{"compound": "Pr2CBr", "space_group": "P63/mmc", "method": "r²SCAN", "shear modulus [GPa]": 40.2, "Young's modulus [GPa]": 101, "Poisson ratio": 0.26, "density [g/cm³]": 6.45, "hydrostatic bulk modulus [GPa]": 69.1, "universal anisotropy index": 0.00}
{"compound": "cubic SrEuZrTiO₆", "space_group": "F4̄3m", "method": "r²SCAN", "colour CIELAB (L*)": 46, "colour CIELAB (a*)": -1, "colour CIELAB (b*)": -5, "colour CIELAB (C*)": 5}
{"compound": "orthorhombic LiLa₄AlO₈", "space_group": "Cmmm", "method": "r²SCAN shifted to the HSE06 gap", "refractive index at 589 nm (along a)": 2.07, "refractive index at 589 nm (along b)": 2.15, "refractive index at 589 nm (along c)": 2.07}
{"compound": "cubic K₂NiH₆", "space_group": "Fm3̄m", "method": "r²SCAN", "mean Bader charge (K) [e]": 0.83, "mean Bader charge (Ni) [e]": 0.39, "mean Bader charge (H) [e]": -0.34}